Calculated properties

Task: estimate the r2SCAN meta-GGA result for the 36 Zn atoms in a-InGaZnO (In:Ga:Zn = 5:1:6) (defect-free, quenched sample 1) (remark: not checked against measurements; a learned potential made the glass).
Answer: one-sigma scatter of initial-state 1s BE shifts among Zn atoms 0.28 eV, lowest Zn 1s binding energy relative to the mean over Zn atoms (initial state) -0.52 eV and highest initial-state Zn 1s binding energy minus the mean for the same atoms 0.65 eV

Q: What does r2SCAN meta-GGA give for the midpoint of the slip by 1/6[11-2] on (111) in a random fcc Au0.75Pd0.25 alloy (without segregation) (remark: rough)?
A: The dilation normal to the fault plane is 0.09 Å.

Q: What does HSE06 on r2SCAN geometries give for an O atom (neighbours Ga at 1.88 Å (which has 4 O), Ga at 1.93 Å (5 O), Zn at 1.97 Å (3 O); 3.16 Å from the defect) at an O vacancy (charge +1; the missing O was bonded to 4 Zn; nearest metals Zn at 1.7 Å, Zn at 1.7 Å, Zn at 2.2 Å, Zn at 3.2 Å and Zn at 3.3 Å) in amorphous Ga-Zn-O with Ga:Zn = 1:2 (remark: a learned potential made the glass; the structure isn't a minimum in HSE06; this form is never the stable one in HSE06)?
A: The local s spin magnetization inside the PAW sphere is 0.005 electrons and the on-site p spin magnetisation within the PAW radius is 0.035 electrons.

Q: What does transition-state theory on optB88-vdW//r2SCAN+rVV10 give for RuO4 adsorbed on a full inhibitor layer of ethanol (bound by EtOH → C2H5O* + ½ H2; 4.7 per nm²) on bare Cu(111) (1.48 nm² cell) (remark: not checked against measurements; the inhibitors move aside, over an unknown barrier; with estimated vibrations)?
A: The Arrhenius activation energy of molecular desorption at 250 °C is 2.50 eV, the log10 k_des (k_des in s⁻¹) for desorption of the intact molecule at 150 °C is -12.8, the log10 k_des (k_des in s⁻¹) for desorption of the intact molecule at 250 °C is -7.1 and the log10 k_des (k_des in s⁻¹) for desorption of the intact molecule at 350 °C is -3.2.

Task: estimate the rev-vdW-DF2 result for CH2NH2* → CH2NH* + H* on Mo(111) (remark: not checked against measurements).
Answer: reaction energy E_rxn, non-interacting separate adsorbates -0.59 eV

Task: estimate the ωB97M-V//ωB97X-D3(BJ) result for gaseous AlH(OEt)⁻ (anion of: ethoxohydridoaluminium).
Answer: ground-state multiplicity 1

Task: estimate the r2SCAN meta-GGA result for the Si adatom on Si-terminated C40 TaSi2(10-10) (top atoms shifted to the lowest form found in the cut's own cell) (remark: not checked against measurements; its lowest form is Si vacancy plus 2 × Si adatom; a lower path may exist; this form of the face wouldn't be stable in equilibrium).
Answer: attempt frequency ν_0 (Vineyard) across [010] 30 THz and ν_imag at the saddle point (magnitude), across [010] 3.1 THz

Task: estimate the HSE06 hybrid DFT result for a sulfur-on-nitrogen substitution in sinoite (Si2ON2) (remark: a further charge may be stable; this method missed its lab check).
Answer: most positive thermodynamically stable charge state 1 e and lowest stable charge state q -3 e

Q: What does r2SCAN-D4//ωB97X-D3(BJ) give for the gas-phase dissociation MgH(tBu) → Mg(tBu) + H (remark: not checked against measurements)?
A: The bond cleavage energy at 0 K is 2.71 eV.

Task: estimate the ωB97M-V/SMD//B3LYP-D4 result for the second transition state in the aqueous cleavage of the Al-O bond of AlF2(H2O)-OAl(OH)2(H2O) (a cluster model of Al2O3) by HCl (3 further explicit waters, etchant at 1 mol/L, its parts already together, a path on which the metal first binds the new group; at this point: Al-O breaks).
Answer: Al–O(leaving group) Wiberg bond index 0.09, IAO net charge q(Al) of the central atom 1.40 e and leaving-oxygen IAO charge -0.90 e

Q: What does r2SCAN meta-GGA give for interstitial H next to interstitial O in alpha-quartz SiO2 [P3221] (in its lowest form at each charge) (remark: not checked against measurements)?
A: The relaxation volume ΔV_rel of the +1 charge state, Fermi energy at the valence band edge is 11.9 Å^3, the relaxation volume at charge +1, Fermi level at the bottom of the conduction band is 26.8 Å^3, the slope of defect formation energy vs. (001) biaxial tensile strain, charge state +1, Fermi level at VBM is -48 meV/%, the strain derivative of the defect formation energy for uniaxial stress along [100] (tensile strain positive), charge state +1, E_F at the VBM, minimum over defect orientations is -30 meV/% and the strain coefficient of the formation energy (tension positive) for uniaxial loading along [100] with free lateral relaxation, most positive over orientations, charge +1, Fermi level at E_V is -5 meV/%.

Task: estimate the r2SCAN-D4/SMD//B3LYP-D4 result for the cleavage of the Si–O bond by aqueous F⁻ in the SiF3-OSi(OH)3 cluster model of SiO2 (3 further explicit waters, etchant at 1 mol/L, associative path) (remark: this method missed its lab check).
Answer: relative Gibbs energy of TS4 (Si-O bond breaking, 25 °C, separated reactants set to zero) -15.1 kJ/mol and G(product complex) − G(separated reactants) at 25 °C -33.5 kJ/mol

Q: What does RPBE ΔSCF on r2SCAN+rVV10 geometries give for a surface Ti atom (bonded to 5 N, and to F of the adsorbate; 0.1 Å below the adsorbate-free surface's top heavy atom) beside reacted hexafluoroacetylacetone (enol) (split into C5H2F5O2 (on Ti) and F (on Ti)) on clean TiN(100) slab (coverage 0.86 per nm²) (remark: its lab check passed, but had no case like this; other products may be lower)?
A: The Ti 2p3/2 binding energy shift relative to the substrate peak is 0.11 eV.

Task: estimate the HISS result for an O vacancy near the interface of nitrided SiO2 on the polar faces of 4H-SiC (5.4 Å into the amorphous SiO2 from interface 2, the C face, (000-1), of 4H-SiC against nitrided SiO2, at a site bonded to 2 Si, Fermi level at the VBM of 4H-SiC, against O2 molecules) (remark: one site in one model; not checked against measurements).
Answer: E_f (q = 0) 6.32 eV

Q: What does HSE06 on r2SCAN geometries give for an O atom (of a hydroxyl; neighbours Zn at 2.00 Å (which has 4 O), In at 2.17 Å (5 O); H at 0.970 Å; 0.97 Å from the defect) at interstitial H (charge +1; as a hydroxyl; nearest metals Zn at 2.4 Å, Ga at 2.5 Å, In at 2.8 Å, In at 2.9 Å and Zn at 2.9 Å) in InGaZnO4 in the amorphous state (remark: such values missed their lab check; a learned potential made the glass; includes a lasting rearrangement of the glass)?
A: The C_Q(¹⁷O) is -5.76 MHz and the quadrupolar asymmetry parameter η_Q is 0.41.

Task: estimate the r2SCAN+rVV10 result for PhSH adsorbed on bare θ-TaN(0001), ending in Ta (coverage 1.12 per nm², intact) (remark: the surface is metastable, as it has a lower form; at best metastable, as a reacted form is lower in r2SCAN+rVV10).
Answer: E_def,surf 0.26 eV, adsorbate strain energy (distortion/interaction analysis) 4.77 eV, interaction energy of the deformed adsorbate and surface -10.10 eV and non-local dispersion part of the adsorption energy -0.89 eV

Q: What does rev-vdW-DF2//r2SCAN+rVV10 give for the reaction HF(g) → HF(surface, split or whole) on fluorinated rutile SnO2(110) surface (4.7 terminal and 4.7 bridging F per nm²) after adsorption of 0.8 HF per nm² (1.29 nm² cell) (remark: not checked against measurements; sensitive to the slab's thickness)?
A: The average reaction energy from zero to this coverage is -0.34 eV.

Q: What does B3LYP-D4/C-PCM give for In-O bond breaking by OH⁻(aq) in In2O3 modeled as an InF2(H2O)-OIn(OH)2(H2O) cluster (3 further explicit waters, etchant at 1 mol/L, hydrolysis) (remark: this method missed its lab check; the metal has fewer neighbors than in many solids, so may react far more easily than its film; the metal may hold too few waters; ωB97M-V's barriers on metals are below measured ones; forms with a further bridge, which can be much lower, were left out)?
A: The free energy difference at 25 °C between the two points that fix the ωB97M-V barrier (upper minus lower) is 38.0 kJ/mol.

Task: estimate the r2SCAN meta-GGA result for an O atom (bonded to 2 In and 1 Ga; 3.05 Å from the defect) at an O vacancy (charge +2; the missing O was bonded to 2 In and 1 Ga; nearest metals In at 2.1 Å, In at 2.2 Å, Ga at 2.2 Å, In at 3.2 Å and In at 3.9 Å) in a-InGaZnO (In:Ga:Zn = 4:1:1) (remark: such values missed their lab check; a learned potential made the glass).
Answer: C_Q(¹⁷O) -4.83 MHz and quadrupolar asymmetry parameter η_Q 0.72

Task: estimate the r2SCAN meta-GGA result for an O atom (bonded to 3 Ga at 1.87 to 1.94 Å) in Ga2O3 in the amorphous state (defect-free, quenched sample 2) (remark: such values missed their lab check; a learned potential made the glass).
Answer: C_Q(¹⁷O) 5.96 MHz and quadrupolar asymmetry parameter η_Q 0.20

Task: estimate the RPBE on rescaled PBEsol geometries result for the A-type step on the (111) surface of NiSi2 (fluorite structure, unreconstructed, terrace ending in a whole Si-Ni-Si layer, one layer high, from the vicinal (335) surface with terraces 12.1 Å wide, third lowest-energy edge termination in PBEsol at midway chemical potentials, whose least coordinated atom is Ni with 4 neighbours, with 1 fewer Si atom per period than the crystal and its terraces would have) (remark: the same calculation in r2SCAN+rVV10 missed its lab check).
Answer: E_step per period (μ halfway between the pure-element limits) 706 meV, ledge energy per unit length at the centre of the chemical potential window set by the pure elements 182.4 meV/Å, ledge energy per edge period in equilibrium with a pure nickel reservoir 472 meV and ledge energy per edge period in equilibrium with a pure silicon reservoir 940 meV

Task: estimate the PBE0-D3(BJ)//ωB97X-D3(BJ) result for the gas-phase dissociative electron attachment e⁻ + ZrCp2Me2 → ZrCpMe2 + Cp⁻ (remark: not checked against measurements).
Answer: 0 K thermochemical threshold energy 2.49 eV

Task: estimate the r2SCAN on r2SCAN+rVV10 geometries result for adsorbed atomic Cl on clean W(110) (coverage 0.88 per nm²).
Answer: post-adsorption work function φ 4.76 eV

Q: What does transition-state theory on r2SCAN+rVV10 give for bis(cyclopentadienyl)ruthenium adsorbed on amorphous Al2O3 with 7.2×10¹⁴ OH/cm² (1.11 nm² cell, gas at 10 Pa) (remark: not checked against measurements; one patch of a glass that a learned potential made; the slab has a lower form)?
A: The log10 of the equilibrium fractional coverage of the molecular (non-dissociated) precursor state at 250 °C, ignoring its reactions is -4.7.

Task: estimate the ωB97M-V//r2SCAN+rVV10 result for the reaction Ni(CH3CN)* + CH3CN(g) → Ni(CH3CN)2* at a top Ni atom (originally bonded to 5 Cl) on NiCl2(10-14) (1.44 nm² cell) (remark: not checked against measurements).
Answer: ligand-uptake reaction energy 0.14 eV

Task: estimate the PBEsol ΔSCF on HSE06 geometries result for the mean line of the regular O atoms inside the amorphous SiO2 on the channel's lower face in a stack of HfO2/SiO2 dielectric stack on the (001) surface of Si0.75Ge0.25 constrained in plane to the Si lattice constant (remark: one small model of the interface; the alloy is an ordered stand-in; includes this model's interface dipole).
Answer: O 1s core-level shift relative to the mean binding energy inside the amorphous SiO2 on the channel's top face 0.03 eV

Task: estimate the r2SCAN meta-GGA result for an O atom (of a hydroxyl; neighbours Ga at 1.91 Å (which has 5 O), Ga at 2.03 Å (5 O), In at 2.63 Å (7 O); H at 0.985 Å; 0.99 Å from the defect) at interstitial H (charge -1; as a hydroxyl; nearest metals Ga at 2.5 Å, Ga at 2.5 Å, Ga at 2.5 Å, In at 2.5 Å and Ga at 3.1 Å) in amorphous In-Ga-O with In:Ga = 1:1 (remark: such values missed their lab check; a learned potential made the glass; metals trap two of the electrons, and in HSE06 such forms are almost never as stable as charge +1; includes a lasting rearrangement of the glass).
Answer: C_Q(¹⁷O) -4.98 MHz and quadrupolar asymmetry parameter η_Q 0.73

Q: What does GGA-PBEsol give for the polar Pca2₁ phase of Hf0.5Zr0.5O2 with 12.5 cat.% La and compensating vacancies on 3.12% of O sites ((111) film at +2% biaxial strain, one quasi-random Hf14Zr14La4O62 cell) (remark: not checked against measurements; the polar phase is strongly distorted; linear only in small fields)?
A: The average clamped static dielectric constant is 30.9, the static dielectric constant normal to the film at fixed strain is 28.6, the ε_11^S (static, a = long axis) is 26.6, the b-axis static k value at fixed strain is 31.8 and the static k value along the polar c axis at fixed strain is 34.3.

Q: What does r2SCAN+rVV10 give for the reaction HBr(g) → Br(surface) + 1/2 H2(g) on originally adsorbate-free Ge(100) with buckled dimer rows in p(2×2) order, with 6.3 Br nm⁻² added by adsorption (1.28 nm² cell) (remark: this method missed its lab check on metals)?
A: The average reaction energy from zero to this coverage is -1.47 eV.

Q: What does transition-state theory on optB88-vdW//r2SCAN+rVV10 give for the reaction N-H* + SiH3Cl → N-SiH3* + HCl on a-Si3N4 with an areal density of 4.3 per nm² for NH2 and 4.3 per nm² for NH (1.16 nm² cell, gas at 10 Pa) (remark: r2SCAN+rVV10 missed its lab check on sticking probabilities; its edge-sharing tetrahedra may be unusually reactive; one patch of a glass that a learned potential made; the slab has a lower form)?
A: The activation energy for reaction out of the adsorbed state from the Arrhenius equation at 250 °C is 0.66 eV, the log10 k_fwd (k_fwd in s⁻¹, adsorbed reactant) at 250 °C is 6.6 and the log10 of the reaction probability per surface collision at 250 °C is -3.2.

Task: estimate the r2SCAN+rVV10//rev-vdW-DF2 result for the reaction chain-C6* → 2 CCC* on Al/Sc-terminated Al3Sc(111) (chain-C6: a chain of bare carbon atoms) (remark: not checked against measurements).
Answer: reaction energy E_rxn, non-interacting separate adsorbates -0.10 eV

Task: estimate the optB88-vdW//rev-vdW-DF2 result for the reaction CH3C* → CH3* + C* on Co(0001) (remark: the same calculation in rev-vdW-DF2 missed its lab check).
Answer: activation energy from the adsorbed reactant 1.76 eV